| Compound | Case | Method | Remark | Result |
|---|---|---|---|---|
| *Al(CH3)Cl2 → *Al(CH3)Cl + *Cl on the Al/Co-terminated CoAl(110) facet | - | RPBE//rev-vdW-DF2 | the saddle is mainly another motion than the bond's breaking | activation energy from the adsorbed reactant 0.03 eV; apparent activation energy relative to the gas-phase reactant -0.74 eV |
| the reaction SiH2I2* → SiHI2* + H* on Ru/Si-terminated CsCl-type RuSi(110) | - | optB88-vdW//rev-vdW-DF2 | the same calculation in rev-vdW-DF2 missed its lab check; the barrier may be too low, as DFT didn't follow the whole path; it probably has a faster way to split; the saddle is mainly another motion than the bond's breaking | activation energy from the adsorbed reactant 0.27 eV; apparent activation energy relative to the gas-phase reactant -1.46 eV |
| SiHF2* → SiF2* + H* on Rh(111) | - | RPBE//rev-vdW-DF2 | the saddle is mainly another motion than the bond's breaking; the top lies below the separated reactants or products | activation energy from the adsorbed reactant -0.01 eV |
| reaction COOH* → CO* + OH* on Mo/Si-terminated tetragonal MoSi2(110) | - | optB88-vdW//rev-vdW-DF2 | the same calculation in rev-vdW-DF2 missed its lab check | activation energy from the adsorbed reactant 0.57 eV |
| elementary step SiH3SiH* + * → SiH3* + SiH* on Si-terminated NbSi2(10-12) | - | RPBE//rev-vdW-DF2 | - | activation energy from the adsorbed reactant 0.59 eV |
| the reaction Ti(N(CH3)2)Cl* → Ti(N(CH3)2)* + Cl* on Al-terminated γ-TiAl(110) | - | optB88-vdW//rev-vdW-DF2 | the same calculation in rev-vdW-DF2 missed its lab check; the top lies below the separated reactants or products | activation energy from the adsorbed reactant 0.98 eV |
| reaction Al(EtCp)Cl* → Al(EtCp)* + Cl* on Al/Ir-terminated IrAl(110) | - | optB88-vdW//rev-vdW-DF2 | the same calculation in rev-vdW-DF2 missed its lab check | activation energy from the adsorbed reactant 1.19 eV |
| reaction Ru(Me-amd)2(CO)2* → Ru(Me-amd)2(CO)* + CO* on Ru(0001) | Me-amd: N,N'-dimethylacetamidinate | r²SCAN+rVV10//rev-vdW-DF2 | the same calculation in rev-vdW-DF2 missed its lab check | activation energy from the adsorbed reactant 0.49 eV; apparent activation energy relative to the gas-phase reactant -3.82 eV |
| *HN(CH3)2 → *N(CH3)2 + *H on the Co/Si-terminated CoSi(100) facet | - | r²SCAN+rVV10//rev-vdW-DF2 | the same calculation in rev-vdW-DF2 missed its lab check; the slab's lower magnetic state isn't used | activation energy from the adsorbed reactant 1.17 eV; apparent activation energy relative to the gas-phase reactant -0.47 eV |
| *AlH2 → *AlH + *H on the Al/Rh-terminated RhAl(110) facet | - | RPBE//rev-vdW-DF2 | - | activation energy from the adsorbed reactant 0.05 eV |
| CH2CNHC* → CH2CNC* + H* on Ni(111) | - | optB88-vdW//rev-vdW-DF2 | the same calculation in rev-vdW-DF2 missed its lab check | activation energy from the adsorbed reactant 1.21 eV |
| the reaction Co(acac)* → Co(CH3C(O)CHC(CH2)O)* + H* on Si-terminated CoSi2(111) | acac: acetylacetonate | RPBE//rev-vdW-DF2 | - | activation energy from the adsorbed reactant 1.28 eV |
| WOF4* → WOF3* + F* on W(110) | - | optB88-vdW//rev-vdW-DF2 | the same calculation in rev-vdW-DF2 missed its lab check | activation energy from the adsorbed reactant 0.14 eV; apparent activation energy relative to the gas-phase reactant -2.76 eV |
| reaction CO* → C* + O* on Si-terminated C49-TiSi2(021) (axes a < c < b) | - | RPBE//rev-vdW-DF2 | - | activation energy from the adsorbed reactant 1.15 eV; apparent activation energy relative to the gas-phase reactant 0.46 eV |
| SiBrCl3_ads → SiBrCl2_ads + Cl_ads on silicon-terminated Mo5Si3(110) | - | rev-vdW-DF2 | this method missed its lab check | activation energy from the adsorbed reactant 0.50 eV; apparent activation energy relative to the gas-phase reactant 0.07 eV |
| breakup of surface-bound SiCl3OC(CH3)(CHC(CH3)(O)) into surface-bound acac and SiCl3 fragments on the PtSi(011) slab terminated by silicon (bulk cell edges b < a < c) | acac: acetylacetonate | RPBE//rev-vdW-DF2 | a lower, chelated state may have been missed; only an estimate, as no saddle converged | activation energy from the adsorbed reactant 1.46 eV |
| cleavage of hydrogen from surface-bound CH3CH2CHC, with CH3CHCHC and H both staying adsorbed, on θ-CuAl2(001) terminated by aluminum | - | r²SCAN+rVV10//rev-vdW-DF2 | the same calculation in rev-vdW-DF2 missed its lab check | activation energy from the adsorbed reactant 1.09 eV |
| SiCl3* → SiCl2* + Cl* on Cu(111) | - | RPBE//rev-vdW-DF2 | - | activation energy from the adsorbed reactant 0.37 eV |
| reaction Ni(CH3NC(CH3)NCH2)* → Ni* + CH3NC(CH3)NCH2* on Ni-terminated δ-Ni2Si(100) (axes b < a < c) | - | r²SCAN+rVV10//rev-vdW-DF2 | the same calculation in rev-vdW-DF2 missed its lab check | activation energy from the adsorbed reactant 0.42 eV |
| H2 dissociation (H2* → 2 H*) on Mo(110) with 7.1 preadsorbed CO per nm² | 1.12 nm² cell | optB88-vdW//rev-vdW-DF2 | the same calculation in rev-vdW-DF2 missed its lab check on clean surfaces' barriers | activation energy from the adsorbed reactant 0.16 eV; reverse activation barrier from the separately adsorbed products 0.95 eV; apparent activation energy relative to the gas-phase reactant -0.14 eV; TS energy shift, covered minus clean surface, gas-referenced 0.13 eV |
| *SiHCl3 → *SiHCl2 + *Cl on the Ni/Si-terminated NiSi(111) facet | - | RPBE//rev-vdW-DF2 | a lower path, on which other bonds change too, may exist; the reactant is unbound in this method, so this means little | activation energy from the adsorbed reactant 0.90 eV |
| bond cleavage in CH3CH(CH3)CH3* yielding CH3C(CH3)CH3* + H* on ε-TaN(10-11) terminated by N atoms | - | r²SCAN+rVV10//rev-vdW-DF2 | the same calculation in rev-vdW-DF2 missed its lab check | activation energy from the adsorbed reactant 0.53 eV; apparent activation energy relative to the gas-phase reactant -0.30 eV |
| CH2C(C)CH2_ads → CH2C(C)CH_ads + H_ads on aluminum-terminated RuAl(100) | - | rev-vdW-DF2 | this method missed its lab check | activation energy from the adsorbed reactant 1.87 eV |
| Al–I scission reaction Al(C5H7O2)I2* → Al(C5H7O2)I* + I* (C5H7O2 = acac) on Al/Ni-terminated NiAl(110) | acac: acetylacetonate | optB88-vdW//rev-vdW-DF2 | the same calculation in rev-vdW-DF2 missed its lab check | activation energy from the adsorbed reactant 0.22 eV; apparent activation energy relative to the gas-phase reactant -0.87 eV |